Q: What does r2SCAN+U give for BaMnF$_4$ (space group No. 36)?
A: The net magnetic moment μ is 0.00 μ_B/atom.

Task: estimate the G0W0 with spin-orbit coupling result for K$_6$Li$_5$TlBa$_5$Zn$_6$GeF$_{36}$ (space group No. 8).
Answer: calculated band gap E$_g$ 6.60 eV

Q: What does r2SCAN+rVV10 give for Ba$_2$SiS$_4$ (space group No. 11)?
A: The volumetric mass density is 3.84 g/cm^3, the energy relative to competing phases is -40 meV atom⁻¹ and the cohesive energy of the solid is 5.00 eV/atom.
In the lab, Ba2SiS4 (orthorhombic, Pnma) shows a density of 3.93 g/cm³ (X-ray density).

Q: What does r²SCAN give for SrB$_2$C$_2$ (space group No. 140)?
A: The volumetric mass density is 3.72 g/cm^3, the energy relative to competing phases is 6 meV atom⁻¹ and the cohesive energy of the solid is 6.25 eV/atom.

Q: What does r²SCAN give for PbZn$_8$Be$_{23}$Te$_{32}$(101) (space group No. 111)?
A: The surface energy is 0.31 J/m².

Task: estimate the r²SCAN result for Pt8Zn (space group I4/mmm).
Answer: calculated band gap E$_g$ 0.00 eV

Task: estimate the r2SCAN+rVV10 result for Cd$_3$I$_5$ (space group No. 12).
Answer: calculated band gap E$_g$ 2.07 eV

Task: estimate the HSE06 result for Si5Se2S8 (space group Ibam).
Answer: calculated band gap E$_g$ 3.17 eV

Task: estimate the r²SCAN result for V$_{10}$Re$_3$Fe$_3$Sb$_2$ (space group No. 139).
Answer: shear elastic modulus 78 GPa and tensile modulus 197 GPa

Task: estimate the r²SCAN result for Tl$_2$ThTe$_3$(001) (space group No. 12).
Answer: surface energy 0.18 J/m²

Q: What does HSE06 give for PmAlO3 (space group R-3c) (remark: 4f levels left out)?
A: The calculated minimum direct energy gap is 6.06 eV.

Q: What does r2SCAN+rVV10 give for AgCuGaAlS$_4$(110) (space group No. 17)?
A: The surface energy is 0.66 J/m².